Relaxed structures from a DFT study of the aqueous cleavage of the Si-O bond of Si(OH)3-OSi(OH)3 (a cluster model of SiO2) by HF; 4 further explicit waters

They can include metastable forms and fragments. Learned potentials proposed many of the starting structures.

The reactants' complex (1 F, 15 H, 11 O and 2 Si atoms, singlet), relaxed in B3LYP-D4 in a continuum of water:
29
pbc="F F F"
O 0.276 -3.604 0.881
Si 0.52 -2.008 0.632
O -0.042 -1.074 1.867
O 2.112 -1.73 0.486
O -0.314 -1.672 -0.72
Si -1.128 -0.63 -1.674
O -2.271 -1.442 -2.508
O -1.961 0.445 -0.761
O -0.106 0.098 -2.708
F 2.869 0.776 0.542
O -2.624 -0.494 1.775
O -0.392 2.524 0.005
O 1.677 1.782 -1.582
O 0.987 1.36 1.907
H 0.726 -4.032 1.625
H -1.034 -0.93 1.92
H 2.453 -0.795 0.479
H -2.034 -2.275 -2.943
H -1.482 1.268 -0.485
H 0.609 0.683 -2.344
H -2.578 -0.147 0.855
H 2.269 2.31 -2.138
H -3.234 -1.247 1.734
H 0.394 1.885 1.28
H 0.341 2.49 -0.661
H 2.234 1.403 -0.852
H -0.695 3.445 0.046
H 1.882 1.151 1.333
H 0.549 0.459 2.007

The products' complex (1 F, 15 H, 11 O and 2 Si atoms, singlet), relaxed in B3LYP-D4 in a continuum of water:
29
pbc="F F F"
O -0.591 1.817 0.834
Si 0.905 2.265 0.324
O 2.05 1.276 0.919
O 1.361 3.737 0.881
O 0.838 2.352 -1.306
Si -1.88 -0.245 -1.788
O -0.41 0.136 -2.352
O -2.46 0.867 -0.778
O -1.907 -1.716 -1.065
F -2.905 -0.297 -3.026
O 1.761 -1.39 0.648
O -0.97 0.288 2.937
O -0.757 -2.014 1.459
O 1.544 -1.538 -2.067
H -0.693 1.295 1.686
H 1.944 0.292 0.836
H 0.863 4.514 0.588
H 0.394 1.607 -1.775
H -1.807 1.284 -0.147
H -1.659 -2.504 -1.574
H -1.25 -1.968 0.609
H 1.708 -1.526 -1.09
H 2.434 -1.927 1.094
H -0.238 0.296 3.573
H -0.915 -0.59 2.488
H 0.887 -1.694 1.003
H -0.966 -2.879 1.844
H 2.362 -1.209 -2.47
H 0.355 -0.528 -2.285

An intermediate (1 F, 15 H, 11 O and 2 Si atoms, singlet), relaxed in B3LYP-D4 in a continuum of water:
29
pbc="F F F"
O 0.841 2.896 -0.011
Si 1.499 1.41 -0.3
O 2.764 1.583 -1.328
O 2.055 0.74 1.08
O 0.298 0.555 -0.953
Si 0.041 -0.865 -1.789
O -0.62 -0.831 -3.323
O -1.56 -0.957 -1.059
O 0.48 -2.336 -1.089
F 1.663 -0.753 -2.485
O -2.069 0.237 1.047
O 0.023 -0.413 2.476
O 0.191 -2.9 1.551
O -1.889 2.753 0.451
H 1.322 3.522 0.552
H 2.834 0.843 -1.959
H 1.372 0.355 1.685
H 0.044 -0.801 -4.027
H -2.075 -1.755 -1.239
H 1.372 -2.625 -1.332
H -1.867 -0.294 0.138
H -2.025 1.234 0.838
H -1.299 0.032 1.671
H -0.03 -0.377 3.443
H 0.093 -1.381 2.228
H -0.628 -3.405 1.673
H 0.248 -2.726 0.577
H -2.149 3.346 1.173
H -0.926 2.912 0.311

An intermediate (1 F, 15 H, 11 O and 2 Si atoms, singlet), relaxed in B3LYP-D4 in a continuum of water:
29
pbc="F F F"
O -1.479 1.165 1.863
Si -1.589 -0.1 0.856
O -1.526 -1.483 1.72
O -2.947 -0.011 -0.02
O -0.26 -0.029 -0.177
Si 0.43 -1.279 -1.411
O 1.867 -1.137 -0.575
O 0.067 -0.148 -2.586
O -0.758 -2.302 -0.862
F 1.06 -2.395 -2.52
O -2.465 0.957 -2.466
O 1.072 1.657 2.587
O 1.077 2.111 -0.094
O 2.094 -0.791 2.152
H -0.595 1.375 2.262
H -1.373 -2.266 1.162
H -2.862 0.392 -0.93
H 2.596 -1.662 -0.939
H 0.324 -0.409 -3.483
H -0.778 -3.176 -1.278
H -1.538 0.638 -2.579
H -2.407 1.924 -2.487
H 3.031 -0.921 2.363
H 1.386 2.087 3.396
H 1.523 0.771 2.533
H 0.556 2.883 -0.366
H 1.19 2.195 0.884
H 2.03 -0.916 1.175
H 0.272 0.868 -0.18

An intermediate (1 F, 15 H, 11 O and 2 Si atoms, singlet), relaxed in B3LYP-D4 in a continuum of water:
29
pbc="F F F"
O 0.425 -0.678 -2.644
Si -0.666 -0.073 -1.562
O -2.141 -0.397 -2.167
O -0.391 1.528 -1.491
O -0.449 -0.762 -0.114
Si -0.507 -0.857 1.519
O -0.57 -2.331 2.273
O -0.23 0.555 2.373
O 1.363 -1.131 1.493
F -2.214 -0.652 1.611
O 0.902 2.456 0.702
O -4.118 -0.406 -0.331
O 2.865 0.562 0.345
O 3.092 -0.066 -2.293
H 0.318 -1.596 -2.937
H -2.915 -0.399 -1.543
H 0.085 1.916 -0.714
H -1.459 -2.597 2.549
H -1.042 0.978 2.693
H 1.775 -1.327 2.35
H 0.499 1.923 1.426
H 0.857 3.383 0.979
H 3.32 0.69 -2.855
H -4.678 -1.197 -0.381
H -3.548 -0.547 0.453
H 2.325 1.382 0.394
H 1.974 -0.448 1.004
H 2.154 -0.273 -2.509
H 2.971 0.365 -0.621
